Computed values

| Crystal | Space group | Method | Result |
|---|---|---|---|
| K3Sc3ZrS8 | R-3m | r2SCAN | formation enthalpy -2.01 eV atom⁻¹ |
| monoclinic thallium barium neptunium sulfide Tl$_3$Ba$_2$NpS$_6$ | C2/m | r2SCAN+rVV10 | mean Bader effective charge Q$_B$ of Tl 0.57 e; mean Bader effective charge Q$_B$ of Ba 1.48 e; mean Bader effective charge Q$_B$ of Np 2.03 e; mean Bader effective charge Q$_B$ of S -1.12 e |
| Sc4AuGeO | Cmcm | r2SCAN | bare intraband plasma frequency ħω_p 1.81 eV; minimum unscreened ħω_p over polarizations 1.19 eV; lowest plasmon energy 13.89 eV; percentage of solar radiation absorbed by an opaque slab 49 %; visible light transmittance of a 10 nm film 31 %; width of the hyperbolic region 0.00 eV |
| orthorhombic V-Fe-Ni compound V$_5$Fe$_6$Ni | Immm | r2SCAN | 3d-projected electron count per V site in the occupied bands 3.9; barycentre of the filled part of the V 3d band referenced to the Fermi energy -2.45 eV; 3d-projected electron count per Fe site in the occupied bands 6.7; barycentre of the filled part of the Fe 3d band referenced to the Fermi energy -3.12 eV; 3d-projected electron count per Ni site in the occupied bands 8.8; barycentre of the filled part of the Ni 3d band referenced to the Fermi energy -2.32 eV |
| TiGa3 | Pm-3m | r2SCAN | average Bader volume per Ti atom 11.2 Å^3; average Bader volume per Ga atom 16.8 Å^3 |
| orthorhombic Ba$_2$CdAsP | Cmc2$_1$ | r2SCAN+rVV10 shifted to the HSE06 gap | index of refraction for a-polarized light (589 nm) 3.80; refractive index n$_b$ at 589 nm 3.54; real part of the refractive index for E ∥ c at 589 nm 3.57 |
| rhombohedral strontium phosphide Sr$_3$P | R$\bar{3}$m | r2SCAN+rVV10 | Drude plasma energy ħΩ_p 1.78 eV; Fermi velocity v$_F$ (rms) 3.41 ×10⁵ m/s; ρλ 55.7 ×10⁻¹⁶ Ω m²; minimum plasma frequency 1.21 eV; highest plasma frequency ω$_p$ in any direction 2.01 eV; resistivity scaling figure of merit ρλ for the best axis 43.8 ×10⁻¹⁶ Ω m² |
| orthorhombic K$_2$HgI$_3$Br | Ama2 | r2SCAN+rVV10 | average Bader volume per K atom 22.7 Å^3; average Bader volume per Hg atom 26.3 Å^3; average Bader volume per I atom 51.9 Å^3; average Bader volume per Br atom 39.8 Å^3 |
| monoclinic Pd-Ag compound Pd$_5$Ag$_6$ | C2/m | r2SCAN | g(E$_F$) 0.35 per eV per atom |
| BaGa2Si2 | Cmcm | r2SCAN | nearest-neighbour Si–Si distance 2.41 Å; nearest-neighbour Ga–Si distance 2.51 Å; nearest-neighbour Ba–Si distance 3.30 Å |
| orthorhombic CuInTeS | I2$_1$2$_1$2$_1$ | r2SCAN+rVV10 | pressure coefficient of the band gap dE_g/dP 38.4 meV/GPa; computed hydrostatic deformation potential of the gap (dE_g/dlnV) -2.39 eV; computed volume deformation potential of the minimum direct band gap -2.39 eV; bulk modulus 62.2 GPa |
| tetragonal C$_6$H$_8$FNO$_2$ | P4$_1$ | r2SCAN+rVV10 | nearest-neighbour H–N distance 1.02 Å; nearest-neighbour C–H distance 1.08 Å; nearest-neighbour C–F distance 1.42 Å; nearest-neighbour C–O distance 1.42 Å |
| Cs2Sn(NH2)6 | P-3 | HSE06 | computed E$_g$ 4.25 eV |
| orthorhombic Nb-W-Mo compound NbW$_5$Mo$_6$ | Immm | r2SCAN | electric field gradient V$_{zz}$ at Nb 0.64 ×10²¹ V/m²; quadrupole asymmetry parameter for niobium 0.12; magnitude of C$_Q$(Nb) 4.94 MHz; max. NQR freq. (Nb) 0.822 MHz |
| orthorhombic cesium copper neptunium selenide CsCuNpSe$_3$ | Cmcm | r2SCAN+rVV10 | electric field gradient V$_{zz}$ at Cs 5.94 ×10²¹ V/m²; quadrupole asymmetry parameter for cesium 0.73; magnitude of C$_Q$(Cs) 0.492 MHz; max. NQR freq. (Cs) 0.100 MHz; electric field gradient V$_{zz}$ at Cu -0.61 ×10²¹ V/m²; quadrupole asymmetry parameter for copper 0.50 |
| monoclinic barium platinum indium silicide Ba$_2$Pt$_6$InSi | C2/m | r2SCAN | average volume per atom 22.5 Å3/atom |
| rhombohedral LaCoO$_3$ | - | r2SCAN+U shifted to the HSE06 gap | computed absorption threshold measured from the band-gap energy 0.23 eV; energy at which direct absorption first reaches 10 per micrometre 3.12 eV; 589 nm absorption coefficient due to k-conserving transitions 0.00 per μm; limiting efficiency of a 0.5-micrometre-thick solar cell based on the direct absorption spectrum 5.7 % |
| trigonal potassium strontium niobium oxide KSr$_2$Nb$_3$O$_9$ | P$\bar{3}$m1 | r2SCAN | electric field gradient V$_{zz}$ at K 0.52 ×10²¹ V/m²; quadrupole asymmetry parameter for potassium 0.00; magnitude of C$_Q$(K) 0.754 MHz; max. NQR freq. (K) 0.377 MHz; electric field gradient V$_{zz}$ at Sr -0.69 ×10²¹ V/m²; quadrupole asymmetry parameter for strontium 0.00 |
| Y2CoCdC | P4/mmm | r2SCAN | 4d-projected electron count per Y site in the occupied bands 2.3; barycentre of the filled part of the Y 4d band referenced to the Fermi energy -2.24 eV; 3d-projected electron count per Co site in the occupied bands 7.6; barycentre of the filled part of the Co 3d band referenced to the Fermi energy -2.64 eV; 4d-projected electron count per Cd site in the occupied bands 9.9; barycentre of the filled part of the Cd 4d band referenced to the Fermi energy -9.26 eV |
| orthorhombic ytterbium nickel carbide Yb$_4$Ni$_2$C$_5$ | Pmm2 | r2SCAN | 5d-projected electron count per Yb site in the occupied bands 1.9; barycentre of the filled part of the Yb 5d band referenced to the Fermi energy -3.56 eV; 4f-projected electron count per Yb site in the occupied bands 13.4; barycentre of the filled part of the Yb 4f band referenced to the Fermi energy -1.06 eV; 3d-projected electron count per Ni site in the occupied bands 8.7; barycentre of the filled part of the Ni 3d band referenced to the Fermi energy -2.07 eV |
| rhombohedral Sr-Ag-In compound Sr$_4$Ag$_2$In | R$\bar{3}$m | r2SCAN | computed E$_g$ 0.00 eV |
| trigonal lanthanum copper cobalt oxide La$_3$CuCo$_2$O$_9$ | P$\bar{3}$c1 | r2SCAN+U | average volume per atom 11.6 Å3/atom |
| tetragonal calcium palladium gallium germanide Ca$_2$Pd$_4$GaGe$_3$ | P$\bar{4}$m2 | r2SCAN | 450 nm reflectance 55 %; 550 nm reflectance 71 %; 633 nm reflectance 73 %; 650 nm reflectance 73 % |
| monoclinic strontium bismuth tin oxide Sr$_2$BiSnO$_6$ | P2$_1$/c | r2SCAN | magnitude of C$_Q$(Bi) 32.4 MHz; max. NQR freq. (Bi) 5.00 MHz; electric field gradient V$_{zz}$ at Sn 1.51 ×10²¹ V/m²; quadrupole asymmetry parameter for tin 0.35 |
| MnPtCu2 | P4/mmm | r2SCAN | net spin moment 1.17 μ_B/atom |
| rhombohedral zirconium aluminum carbide Zr$_2$AlC | R$\bar{3}$m | r2SCAN | formation enthalpy -0.72 eV atom⁻¹ |
| tetragonal strontium iridium copper germanide Sr$_2$IrCu$_3$Ge$_4$ | P$\bar{4}$m2 | r2SCAN | interband ε$_2$ at 3 eV 6.9; interband ε$_2$ at 5 eV 7.4 |
| Tl3PaS4 | Cmmm | r2SCAN+rVV10 | electron effective mass m* 2.40 mₑ |
| cubic ordered Rb$_{0.75}$K$_{0.25}$F | Pm$\bar{3}$m | r2SCAN | electron effective mass m* 0.50 mₑ |
| monoclinic strontium yttrium plutonium oxide Sr$_2$YPuO$_6$ | P2$_1$/c | r2SCAN shifted to the HSE06 gap | energy at which direct absorption first reaches 1 per micrometre 3.92 eV; computed absorption threshold measured from the band-gap energy 0.81 eV; energy at which direct absorption first reaches 10 per micrometre 5.03 eV; 589 nm absorption coefficient due to k-conserving transitions 0.00 per μm; limiting efficiency of a 0.5-micrometre-thick solar cell based on the direct absorption spectrum 0.5 % |
| monoclinic Sc$_4$SiTe$_2$S | P2/m | HSE06 | computed E$_g$ 0.00 eV |
| PdPtAgB | R3m | r2SCAN | average Bader volume per Pd atom 15.9 Å^3; average Bader volume per Pt atom 17.6 Å^3; average Bader volume per Ag atom 18.0 Å^3; average Bader volume per B atom 5.8 Å^3 |